Simulation summary

Within PBEsol on HSE06 geometries, a complex of substitutional Si on the Al site and substitutional Ti on the Al site (Si_{Al}–Ti_{Al}) in wurtzite AlN (charge 0, spin 1, about C1 symmetry, nucleus: Al with 4 N at 1.83 to 1.90 Å, 3.16 Å from the atom with the most spin) is found to have a quadrupole coupling constant CQ(²⁷Al) of -3.87 MHz and a spin density integrated over the atom's Voronoi cell of 0.014 electrons.